{"formula": "Cu2Cl3", "sg": "Imm2, No. 44", "xc": "r2SCAN", "ρ_calc [g/cc]": 3.49, "energy relative to competing phases [meV atom⁻¹]": 25, "cohesion energy [eV/atom]": 3.02, "DOS at EF [per eV per atom]": 0.77}
{"formula": "TlIrTeBr2", "sg": "C2/m", "xc": "r2SCAN+rVV10", "ρ_calc [g/cc]": 8.26, "cohesion energy [eV/atom]": 3.62}
{"formula": "KCaPS4", "sg": "P2_1/m, No. 11", "xc": "PBE", "ρ_calc [g/cc]": 2.17, "cohesion energy [eV/atom]": 3.79}
{"formula": "KCr(C2O4)2·2H2O", "sg": "C2/m, No. 12", "xc": "r2SCAN+U+rVV10", "ρ_calc [g/cc]": 2.23, "energy relative to competing phases [meV atom⁻¹]": 58}
{"formula": "Pb3Zn3(TeO6)(PO4)2", "sg": "P321, No. 150", "xc": "r2SCAN+rVV10", "ρ_calc [g/cc]": 6.54, "energy relative to competing phases [meV atom⁻¹]": -17, "cohesion energy [eV/atom]": 4.65, "expt.": "density = 6.469 g/cm³ (trigonal, X-ray density, X-ray diffraction)"}
{"formula": "LiPt2AlO6", "sg": "R3, No. 146", "xc": "r2SCAN+rVV10", "ρ_calc [g/cc]": 8.69, "cohesion energy [eV/atom]": 4.99}
{"formula": "Nb6RhAu", "sg": "Pm-3", "xc": "PBE", "ρ_calc [g/cc]": 10.13, "energy relative to competing phases [meV atom⁻¹]": -2, "cohesion energy [eV/atom]": 6.54, "DOS at EF [per eV per atom]": 0.94}
{"formula": "LiVF3", "sg": "R-3c, No. 167", "xc": "PBE", "ρ_calc [g/cc]": 3.28, "energy relative to competing phases [meV atom⁻¹]": 102, "cohesion energy [eV/atom]": 4.72}
{"formula": "LiLa(CN2)2", "sg": "P2_1/m, No. 11", "xc": "r2SCAN", "ρ_calc [g/cc]": 3.75, "energy relative to competing phases [meV atom⁻¹]": 19, "cohesion energy [eV/atom]": 5.84}
{"formula": "palmierite-type Ba3Nb2O8", "sg": "R-3m", "xc": "r2SCAN", "ρ_calc [g/cc]": 5.32, "energy relative to competing phases [meV atom⁻¹]": 24, "cohesion energy [eV/atom]": 6.37}
{"formula": "Cs8I7", "sg": "Fm-3m", "xc": "r2SCAN", "ρ_calc [g/cc]": 3.44, "energy relative to competing phases [meV atom⁻¹]": 17, "cohesion energy [eV/atom]": 2.59}
{"formula": "CrWO4", "sg": "Cmmm, No. 65", "xc": "r2SCAN+U", "ρ_calc [g/cc]": 7.76, "energy relative to competing phases [meV atom⁻¹]": -28}
{"formula": "Ba2RuPo6", "sg": "Fm-3m, No. 225", "xc": "r2SCAN+rVV10", "ρ_calc [g/cc]": 8.92, "cohesion energy [eV/atom]": 3.52, "DOS at EF [per eV per atom]": 0.583}
{"formula": "CaFeSbBr7", "sg": "P-1, No. 2", "xc": "r2SCAN+rVV10", "ρ_calc [g/cc]": 4.08, "energy relative to competing phases [meV atom⁻¹]": 52, "cohesion energy [eV/atom]": 3.14}
{"formula": "Na2CdCl4", "sg": "I-42d, No. 122", "xc": "r2SCAN+rVV10", "ρ_calc [g/cc]": 2.92, "cohesion energy [eV/atom]": 3.06}
{"formula": "Tl2PtI6", "sg": "P2_1/c, No. 14", "xc": "r2SCAN+rVV10", "ρ_calc [g/cc]": 7.00, "energy relative to competing phases [meV atom⁻¹]": -40, "cohesion energy [eV/atom]": 2.63}
{"formula": "PdVF6", "sg": "P2/m", "xc": "r2SCAN+U", "ρ_calc [g/cc]": 3.73, "energy relative to competing phases [meV atom⁻¹]": 82}
{"formula": "Bi3Al2Te3I2Br7", "sg": "Cm", "xc": "rev-vdW-DF2", "ρ_calc [g/cc]": 5.00}
{"formula": "half-Heusler TaIrGe", "xc": "PBE", "ρ_calc [g/cc]": 13.56, "cohesion energy [eV/atom]": 7.00}
{"formula": "MgH2SO4F2", "sg": "C2/c", "xc": "r2SCAN+rVV10", "ρ_calc [g/cc]": 2.34, "energy relative to competing phases [meV atom⁻¹]": 53, "cohesion energy [eV/atom]": 4.25}
{"formula": "RhSi", "sg": "P63/mmc", "xc": "r2SCAN", "ρ_calc [g/cc]": 7.45, "energy relative to competing phases [meV atom⁻¹]": 192, "cohesion energy [eV/atom]": 5.71, "DOS at EF [per eV per atom]": 0.34, "expt.": "RhSi (cubic, P213): density = 8.513 g/cm³"}
{"formula": "MnTiO(PO4)", "sg": "C2/c, No. 15", "xc": "r2SCAN", "ρ_calc [g/cc]": 3.81, "energy relative to competing phases [meV atom⁻¹]": 45, "cohesion energy [eV/atom]": 5.79}
{"formula": "RbKSmNbO5", "sg": "P4/nmm", "xc": "r2SCAN", "ρ_calc [g/cc]": 4.94, "energy relative to competing phases [meV atom⁻¹]": 15}
{"formula": "BaAu2", "sg": "P6/mmm, No. 191", "xc": "PBE", "ρ_calc [g/cc]": 10.10, "energy relative to competing phases [meV atom⁻¹]": -130, "cohesion energy [eV/atom]": 3.42, "DOS at EF [per eV per atom]": 0.32}